Calculated properties

At the MS-B86bl level, the (11-20) surface of InAl3As2Sb2 (P3m1) (10.6 Å film) shows an EA of 3.74 eV.
At the GGA-PBEsol level, the (100) surface of N5Sc4Y (I4/m) (14.4-Å-thick slab) shows an EA of 3.34 eV.
According to r²SCAN, the (11-20) surface of Ba2SnTe3 (P-3m1) (4.8-Å-thick slab) has an EA of 2.21 eV.
According to GGA-PBEsol, the (110) surface of CGeSi2 (Fmm2) (8.1-Å-thick slab) has an EA of 4.51 eV.
According to GGA-PBEsol, the (100) surface of CdSb2Sr2 (Cmc2_1) (9.5-Å-thick slab) has an EA of 3.24 eV.
According to HSE, the (100) surface of P2Zn (Pna2_1) (18.4-Å-thick slab) has an EA of 3.24 eV.
According to r²SCAN, the (010) surface of Ag4Se4Si (Cm) (17.6-Å-thick slab) has an EA of 5.29 eV.
According to r²SCAN, a slab model of the (11-20) surface of BaGeZn (roughly 9 angstroms thick) has an EA of 2.85 eV.